crystal & space group & system & functional & remark & result \\
\hline
layered hexagonal Al0.67Sc0.33N (flatness imposed) with an P content of 4.17% on the anion sublattice & - & stress-free, Al32Sc16P2N46 SQS supercell, one configuration & r²SCAN & not checked against measurements & energy referenced to the wurtzite polymorph 159.3 meV per formula unit \\
α-cristobalite SiO2(101) with a single-silanol density of 4.9 nm⁻² & - & band of the O-H stretch of hydrogen-bonded OH bonded to Si (one mode per cell) at the reacting site before the step Zr-O-H* + Hf(NMe2)4 → Zr-O-Hf(NMe2)3* + HNMe2 (earlier: ZrCl4 binds at O-H and loses Cl as HCl, then H2O replaces the grafted group's Cl with OH, releasing HCl (three times)), in-plane cell area of 1.6 nm² & PBEsol & not checked against measurements; rough, from few k-points & absolute IR intensity A per cell (E ∥ surface, both directions summed) 1700 km/mol \\
lanthanum- and potassium-codoped perovskite SrHfO3, 1 La and 1 K for Sr per 8 formula units & - & minimum-energy configuration among those sampled, fully optimized, Pm symmetry, a ≤ b ≤ c in pseudocubic notation, monodomain, clamped-cell response at 0 K & PBEsol & not checked against measurements & large-signal permittivity along b over ±1 MV/cm 31.1; induced polarization ΔP along b at E = 1 MV/cm 2.67 μC/cm²; volumetric capacitive energy density at 1 MV cm⁻¹ along b 1.33 J/cm³ \\
amorphous Al2O3 with 7.2 F per nm² & - & surface Al atom (bonded to F and 3 O; 1.5 Å below the adsorbate-free surface's top heavy atom) beside reacted SiHCl3 (split into Cl2HSi (on O) and Cl (on Al)), coverage 0.90 per nm² & PBEsol ΔSCF on r²SCAN+rVV10 geometries & its lab check passed, but had no case like this; one small patch, and a learned potential made the glass; the surface is metastable, as it has a lower form; its calibration, in a metal, may not carry over; other products may be lower & Al 2p3/2 core-level binding energy (CLBE, from the surface's pre-adsorption vacuum level, aligned to one measured peak) 80.77 eV \\
O(ads) on Mo(321) with an existing (CH3)3CN coverage of 3.0 nm⁻² & - & in-plane cell area 1.67 nm² & optB88-vdW//rev-vdW-DF2 & the same calculation in rev-vdW-DF2 missed its lab check on clean surfaces; the layer has a lower arrangement that the search missed; the search may have missed a lower arrangement of the layer; the clean surface's cell may differ in width & weakening of adsorption relative to the clean surface (positive if weaker) 0.01 eV \\
bare W(110) & - & O atom (in C8H10O2Ru; bonded to C, and to W of the surface) of the adsorbed product of the step Ru(dmbd)(CO)3 → Ru(dmbd)(CO)2* + CO* (dmbd = 2,3-dimethylbutadiene), coverage 0.88 per nm² & r²SCAN+rVV10 & the product may have lower forms & bond length d(O-C) 1.33 Å; r(O_ads–W_surf) 2.05 Å; height z (z = 0 at the top heavy atom of the adsorbate-free surface) 2.1 Å \\
amorphous Ga-Zn oxide (Ga:Zn = 2:1) & - & O atom (bonded to 2 Ga and 1 Zn; to 2 Ga and 2 Zn without the defect; 2.87 Å from the defect) at an O vacancy (charge +2; the missing O was bonded to 3 Ga; nearest metals Ga at 2.7 Å, Ga at 2.7 Å, Ga at 3.3 Å, Zn at 3.3 Å and Ga at 3.3 Å) & HSE06 on r²SCAN geometries & such values missed their lab check; a learned potential made the glass & electric quadrupole coupling constant C_Q of the O-17 nucleus 4.35 MHz \\
Al3Zr (zirconium trialuminide) & No. 139 & isolated 2 nm thick (101) slab, D023, 41 atomic planes, Al on top and bottom, termination cut 0.49 Å over the next Al layer, 300 K, j ∥ [1-1-1] & r²SCAN & not checked against measurements & G_ball/W (ΔEF = -0.2 eV) 6.41 G₀/nm; G_ball/W (ΔEF = -0.1 eV) 6.76 G₀/nm; G_ball/W (ΔEF = +0.1 eV) 4.97 G₀/nm; G_ball/W (ΔEF = +0.2 eV) 4.43 G₀/nm \\
gaseous Sn(CH2Ph)Cl3 & - & name: (benzyl)trichlorotin & G0W0@ωB97X-D3(BJ)//ωB97X-D3(BJ) & not checked against measurements & EB of occupied level 2 (numbered from the HOMO, degenerate levels grouped) 9.5 eV; EB of occupied level 3 (numbered from the HOMO, degenerate levels grouped) 11.5 eV; EB of occupied level 4 (numbered from the HOMO, degenerate levels grouped) 11.8 eV; EB of occupied level 5 (numbered from the HOMO, degenerate levels grouped) 12.2 eV; EB of occupied level 6 (numbered from the HOMO, degenerate levels grouped) 12.6 eV; EB of occupied level 7 (numbered from the HOMO, degenerate levels grouped) 12.6 eV \\
amorphous In-Zn oxide (In:Zn = 1:1) & - & In atom (with a share of the trapped electrons; neighbours O at 2.13, 2.18, 2.18 and 2.31 Å; nearest metal In at 2.78 Å; 2.52 Å from the defect) at interstitial H (charge -1; as a hydroxyl; nearest metals In at 2.5 Å, In at 2.5 Å, In at 2.7 Å, Zn at 2.8 Å and In at 2.9 Å) & r²SCAN & not checked against measurements; a learned potential made the glass; it may ionize in a larger cell; metals trap two of the electrons, and in HSE06 such forms are almost never as stable as charge +1; without the cell's charged background, about 0.2 eV higher per unit of positive charge; with the core hole its sign may differ & initial-state In 1s binding energy relative to the average for indium in the defect-free film 0.29 eV; initial-state In 1s core-level binding energy shift relative to the same atom in the defect-free structure 0.39 eV \\
TiN(100) (clean surface) & - & C atom (in C2H5; bonded to 3 H and C; one of 2 alike) of the adsorbed product of the step ZnEt* → Zn* + Et* (earlier: ZnEt2 dissociates at its bond to Et), coverage = 0.86/nm2 & r²SCAN ΔSCF on r²SCAN+rVV10 geometries & not checked against measurements; the product may have lower forms & C 1s core-level shift vs. C bonded to 3 H and C in gaseous DEZ (adsorbate-free surface work function added) -2.60 eV; initial-state part of the C 1s shift (relative to C bonded to 3 H and C in gaseous ZnEt2, after adding the adsorbate-free surface's work function) -0.53 eV; final-state (screening) part of the C 1s shift (relative to C bonded to 3 H and C in gaseous ZnEt2, after adding the adsorbate-free surface's work function) -2.07 eV \\
ZrN & Fm-3m & Os on N's site & r²SCAN & not checked against measurements & defect formation energy of dissolved Os, chemical potentials set by bulk Os and N2 8.00 eV \\